DFT results

At the HSE06 level, Os on Sn's site in rutile SnO2 (P42/mnm) (charge +1, spin 3/2, about D2h symmetry, nucleus: O with 1 Os at 1.98 Å and 2 Sn at 2.12 Å, 1.98 Å from the atom with the most spin, mean of 2 alike) shows a net p-electron spin within the atom's projector augmented-wave sphere of 0.064 electrons.

At the optB88-vdW//rev-vdW-DF2 level, *CH₃OH → *CH₃O + *H on CH₂CHCH₂*-precovered Mo(321), 2.7 CH₂CHCH₂* nm⁻² (1.11 nm² cell) (remark: the same calculation in rev-vdW-DF2 missed its lab check on clean surfaces' barriers; any barrier to entering the layer is left out) shows a TS energy vs. gas-phase reactant of -0.66 eV.

At the HSE06 level, S on C's site next to a vacancy of C in 4H-SiC (P63mc) (on the hexagonal site of C and the quasi-cubic site of C, net spin 1 μB at charge +3 and 0 μB at charge +2) (remark: the pair isn't bound at some charges; such values missed their lab check) shows a PL FWHM (0 K, electron capture, initial charge +3) of 0.41 eV.

At the PBEsol level, perovskite BaZrO₃:Na,F (1 Na_Ba + 1 F_O per 8 f.u.) (lowest arrangement found, stress-free, space group Amm2, pseudocubic axes a ≤ b ≤ c, single domain at 0 K and fixed strain) (remark: the same calculation in r2SCAN+rVV10 missed its lab check; a very soft mode makes the permittivity uncertain along one axis; the cell is polar, so this may be a frozen ferroelectric's response; its symmetry isn't settled) shows a smallest principal value of the zero-frequency dielectric tensor of 55.0, an intermediate principal static relative permittivity of 58.6 and a largest principal static dielectric constant of 201.

According to r2SCAN on HSE06 geometries, a pair made of a Li-for-Ga substitution and a H interstitial defect (Li_Ga–Hᵢ) in wurtzite GaN (charge 0, spin 1/2, about Cs symmetry, nucleus: Ga with 4 N at 1.94 to 1.95 Å, 3.53 Å from the atom with the most spin) has a ⁶⁹Ga quadrupolar coupling constant C_Q of -1.37 MHz and a site spin magnetisation (Voronoi-cell integration) of -0.002 electrons.

According to PBE0-D3(BJ)/SMD//B3LYP-D4 with no outer waters, the aqueous conversion of [Co(C7H4O3)(H2O)4] (octahedral, quartet, ligand bound by 1 carboxyl O and 1 phenolic O) to [Co(C7H4O3)(H2O)5] (octahedral, quartet, ligand bound by 1 carboxyl O) (balanced by liquid water; ligand, in any protonation state: salicylate) (remark: not checked against measurements) has a change in standard Gibbs free energy at 25 °C of 30.9 kJ mol⁻¹.

At the r2SCAN+rVV10 level, a Cl atom (bonded to Ti; one of 2 alike) of intact adsorbed TiCl4 on HfO₂(001) (monoclinic, clean surface) (coverage 0.95 per nm²) (remark: the surface is metastable, as it has a lower form; at best metastable, as a reacted form is lower) shows a bond distance R(Cl–Ti) of 2.20 Å and a height along the surface normal, measured from the adsorbate-free slab's topmost heavy atom of 2.7 Å.

At the r2SCAN with semicore states level, an O atom (bonded to 2 Ga and 2 Zn at 1.90 to 2.15 Å) in amorphous In-Ga-Zn oxide (In:Ga:Zn = 2:3:1) (defect-free, quenched sample 8) (remark: such values missed their lab check; a learned potential made the glass; the sign means little, as η is near 1) shows a C_Q(¹⁷O) of -2.51 MHz.

At the rev-vdW-DF2//r2SCAN+rVV10 level, the etch step CF3I(g) → CF3 (on 1 Ge) + I (on 1 Ge) (CF3I breaking its C-I bond) on bare Ge(111), with adatoms and rest atoms (2×2) (1.66 nm² cell) (remark: not checked against measurements) shows an adsorption energy ΔE_ads of the unreacted species (more negative = more strongly bound) of -0.44 eV and a ΔE (separated reactants → product) of -1.77 eV.

At the r²SCAN level, a Ge-for-Zr substitution (Ge_Zr) in orthorhombic O₃PbZr shows a net atomic charge of Ge from Bader analysis, defect charge state +4 of 2.47 e, a net atomic charge of Ge from Bader analysis, defect charge state 0 of 2.49 e and a net atomic charge of Ge from Bader analysis, defect charge state -2 of 1.37 e.

According to HSE06, a Mn-for-Ti substitution (Mn_Ti) in rutile (O₂Ti) (net spin 4 μB at charge -1 and 5 μB at charge -2) (remark: depends on the cell's size; the host also self-traps holes; such energies were too low in their lab check) has a vertical transition energy for radiative hole capture, initial charge state -2 of 1.08 eV.

At the optB88-vdW//rev-vdW-DF2 level, the surface reaction SiH₂Cl₂* → SiH₂Cl* + Cl* on NiSi (111), Ni/Si-terminated, carrying 6.9 Cl per nm² beforehand (1.16 nm² cell) (remark: the same calculation in rev-vdW-DF2 missed its lab check on clean surfaces' barriers) shows an activation energy (E_a) relative to the adsorbed reactant state of 1.44 eV and a TS energy vs. gas-phase reactant of 0.94 eV.

According to HSE06 on r2SCAN geometries, an O atom (bonded to 2 Ga and 1 Zn; 4.00 Å from the defect) at an O vacancy (charge 0; the missing O was bonded to 2 Ga and 1 Zn; nearest metals Ga at 1.5 Å, Ga at 1.6 Å, Zn at 2.2 Å, Zn at 3.6 Å and Zn at 3.6 Å) in amorphous In-Ga-Zn-O (In:Ga:Zn = 1:4:1) (remark: such values missed their lab check; a learned potential made the glass) has a C_Q(¹⁷O) of 5.91 MHz.

At the r²SCAN level, an O atom (bonded to 1 In and 2 Zn; to 2 In and 2 Zn without the defect; 2.51 Å from the defect) at an O vacancy with one H 2.7 Å away (charge -1; as H on metal; the missing O was bonded to 1 In, 1 Ga and 1 Zn; the metals nearest to the vacant site are Zn at 1.8 Å, In at 1.8 Å, In at 2.8 Å, In at 2.9 Å and Ga at 3.1 Å) in amorphous In-Ga-Zn-O (In:Ga:Zn = 4:2:3) (remark: not checked against measurements; a learned potential made the glass; metals trap two of the electrons, and in HSE06 such forms are almost never as stable as charge +1; without the cell's charged background, about 0.2 eV higher per unit of positive charge; with the core hole its sign may differ) shows an initial-state ΔBE(O 1s) vs. the O mean in the defect-free film of -0.20 eV and an initial-state O 1s core-level binding energy shift relative to the same atom in the defect-free structure of -0.06 eV.

According to r2SCAN on r2SCAN+rVV10 geometries, one NH3 molecule in vitreous As₂Se₃ (at one cell's bottleneck, centred 2.41 Å from the nearest atom of the undisturbed glass, closest contact H to Se 2.35 Å) (remark: not checked against measurements; a learned potential made the glass; a lower path may be missing) has a percolation barrier for permeation through the glass, measured from the free gas of 0.60 eV and an E_TS − E_min for diffusion (TS: highest point of the easiest path through the glass, min: lowest-energy site) of 0.89 eV.

According to DD-PBE0 on HSE06 geometries, a pair made of a Nb-for-Zr substitution and a Sr-for-Zr substitution (Nb_Zr–Sr_Zr) in monoclinic O₂Zr (No. 14) (charge -2, spin 1/2, about C1 symmetry, nucleus: Sr with 7 O at 2.29 to 2.48 Å, part of the defect, 3.34 Å from the atom with the most spin) has a C_Q(⁸⁷Sr) of 40.8 MHz and a site spin magnetisation (Voronoi-cell integration) of 0.000 electrons.

According to HSE06 on r2SCAN+rVV10 geometries, the polar Pca2₁ phase of Hf₀.₅Zr₀.₅O₂ with 3.12 cat.% Ga and 3.12 cat.% P (stress-free, one quasi-random Hf15Zr15GaPO64 cell, uniform polarization reversal with oxygen crossing the cation planes, through Pbcm) has a computed VBM–CBM gap (at the transition state) of 5.29 eV.

According to LAK on r2SCAN geometries, an O atom (bonded to 3 In; 3.17 Å from the defect) at an O vacancy holding two H (charge +2; as one H on metal and a hydroxyl; the missing O was bonded to 1 In, 1 Ga and 1 Zn; nearest metals Ga at 1.7 Å, In at 2.3 Å, Zn at 2.4 Å, In at 3.3 Å and Zn at 3.4 Å) in amorphous In-Ga-Zn-O (In:Ga:Zn = 2:1:2) (remark: such values missed their lab check; a learned potential made the glass) has a C_Q(¹⁷O) of 3.15 MHz.

At the RPBE//rev-vdW-DF2 level, CO adsorbed on the (101̄1) facet of Ni₂Al₃ with Al as the terminating layer (remark: the same calculation in rev-vdW-DF2 missed its lab check on binding energies) shows an adsorption Gibbs free energy ΔG_ads(T, p) at T = 200 °C and p = 10 Pa, harmonic approximation of 0.47 eV, an adsorption Gibbs free energy ΔG_ads(T, p) at T = 300 °C and p = 10 Pa, harmonic approximation of 0.72 eV and an adsorption Gibbs free energy ΔG_ads(T, p) at T = 400 °C and p = 10 Pa, harmonic approximation of 0.97 eV.

At the r2SCAN on HSE06 geometries level, a pair made of substitutional Bi and substitutional Pt (Bi_Si–Pt_Si) in c-Si (charge 0, spin 1/2, about Cs symmetry, nucleus: Pt with 3 Si at 2.31 to 2.33 Å and 1 Bi at 2.65 Å, part of the defect and with the most spin) (remark: the ground state is unsure) shows a site spin magnetisation (Voronoi-cell integration) of 0.234 electrons.

At the PBEsol on HSE06 geometries level, a Pt-for-Al substitution (Pt_Al) in wurtzite AlN (charge 0, spin 3/2, about C3v symmetry) shows a sum of Al atomic spin populations of 0.21 electrons, a sum of N atomic spin populations of 1.42 electrons and a sum of Pt atomic spin populations of 1.37 electrons.

At the HSE06-D3(BJ)//r2SCAN+rVV10 level, a neutral As atom on Si's site in hydrogen-terminated 4H-SiC(112̄0) surface (1.07 nm² cell) (remark: r2SCAN+rVV10 missed its lab check; its electronic state is in doubt) shows a segregation energy from the fifth atomic layer to the top atomic layer, negative if favourable of -0.84 eV, a segregation energy from the fifth atomic layer to the second atomic layer (negative if favourable) of 0.11 eV, an E(layer 3) − E(layer 5), negative if segregation is favourable of 0.05 eV, a segregation energy from the fifth atomic layer to the fourth atomic layer (negative if favourable) of 0.00 eV and a segregation energy from the fifth atomic layer to the top atomic layer, with that site's H gone to the gas as ½ H2 (negative if favourable) of -2.55 eV.

According to DD-r2SCAN, Zr on Sc's site next to Zr on Sc's site in cubic Sc2O3 (Ia-3) (in its lowest form at each charge) (remark: the pair may not be bound; not checked against measurements) has an E(2+/0) - E_VBM of 5.34 eV, a pressure coefficient of the (+2/0) charge transition level with respect to the valence band edge of 5 meV/GPa and a pressure coefficient of the depth of the (+2/0) charge transition level below the conduction band edge of 3 meV/GPa.

At the HISS level, vanadium (V, which isn't a vacancy) on B's site in cubic BAs (F-43m) (net spin 2 μB at charge 0 and 3 μB at charge -1, in a metastable form at charge -1) (remark: such values missed their lab check) shows an E_rel (q = 0, from the q = -1 geometry) of 0.23 eV, a Huang–Rhys factor in charge state 0, starting from the geometry of charge state -1 of 15, an effective harmonic phonon energy of the q = 0 potential energy curve in the 0/-1 configuration coordinate diagram of 15 meV, an E_rel (q = -1, from the q = 0 geometry) of 0.20 eV, a Huang–Rhys factor in charge state -1, starting from the geometry of charge state 0 of 14 and an effective harmonic phonon energy of the q = -1 potential energy curve in the 0/-1 configuration coordinate diagram of 14 meV.